- amorphous Sr50Zr50 oxide: r2SCAN+rVV10 (remark: a learned potential made the glass) ρ 4.85 g/cm³
- Zr0.49Si0.35Hf0.16O2 glass: r2SCAN+rVV10 (remark: a learned potential made the glass) electronic dielectric constant ε_el 3.75, static relative permittivity 14.9
- amorphous Zr69Al19Hf6Y6 oxide: r2SCAN with HSE06's shift (remark: a learned potential made the glass) calculated optical band gap (Tauc) 5.266 eV, optical constant n at 633 nm 2.092
- In0.56Sn0.26Si0.18O1.72 glass: r2SCAN+rVV10 (remark: a learned potential made the glass; this method failed its lab check; its conductivities tend to be low) κ_AF at 600 K 0.791 W m-1 K-1